MACE-MPA-0 (machine-learned potential) run on AlIr₂SiSr₂ (P4mm), (001) in-plane biaxial strain of -4.5%, no out-of-plane cell relaxation finished: frequency of the lowest Γ-point optical mode (negative values denote imaginary frequencies) = 96.61 cm^-1
OFR2 run on CuMoPt (I4mm) finished: heat of formation = -0.10 eV per atom